Formula & Space group & Theory & Mixing energy relative to AlP and GaP in the F-43m structure [meV per atom] \\
\hline
AlGaP$_2$ & P-4m2 & MS2 & 0.558 \\